DFT results

1. Y3Pt (space group No. 62): r2SCAN maximum on-site magnetic moment 0.06 Bohr magnetons, saturation magnetic polarisation Js 0.06 T, abs((N_↑ − N_↓)/(N_↑ + N_↓)) at EF 15 %, energy of the lowest non-ferromagnetic order relative to the ferromagnetic state 8 meV per magnetic atom